Calculations on La2YIrO7 (Ama2) with HISS yield a net magnetic moment μ of 0.2 μB/atom.

With WC, we obtain for Mn₂HfMg₃N₆ (C2/m) (remark: not the ground state) a net magnetic moment μ of 0.5 μB/atom.

With GGA-PBEsol, we obtain for a (110)-oriented surface of In₄IrSc₅ (P4/mmm) (t_film = 8.9 Å) (remark: doubtful: a missing or small moment may come from starting with too little spin, or none) a net magnetic moment μ of 0.0 μB/atom.

Calculations on the (10-11) surface of ScCr6Ge6 (P6/mmm) (7.6 Å film) with BEEF-vdW (remark: doubtful: the cells may be in different spin or electronic states, so their differences needn't come from the stated change) yield a net magnetic moment μ of 0.4 μB/atom.

With r²SCAN, we obtain for Hf4V3Fe3W2 (R-3m) a net magnetic moment μ of 0.4 μB/atom.

With HSE, we obtain for a (0001)-oriented film of cobalt(III) selenide (thickness of about 10 Å, with substitution of the outermost Co by Fe) a net magnetic moment μ of 0.1 μB/atom.

Calculations on a (110)-oriented surface of SnCoRuMn (F4̄3m) (t_film = 8.6 Å) with LDA yield a net magnetic moment μ of 0.9 μB/atom.

With HSE, we obtain for a (101)-oriented surface of Au₂Ti (I4/mmm) (t_film = 15.8 Å) a net magnetic moment μ of 0.4 μB/atom.

With LDA, we obtain for the (010) surface of CaMnF6 (C2/m) (8.6 Å film) a net magnetic moment μ of 0.4 μB/atom.

Calculations on a (0001)-oriented surface of Co₃Ti (P6₃/mmc) (t_film = 6.2 Å) with r²SCAN (remark: doubtful) yield a net magnetic moment μ of 0.8 μB/atom.

With r²SCAN, we obtain for a (100)-oriented surface of Pt₃Fe₂ (Fdd2) (t_film = 9.2 Å) a net magnetic moment μ of 1.6 μB/atom.

With mBEEF, we obtain for BaAg2VSe4 (I222) a net magnetic moment μ of 0.1 μB/atom.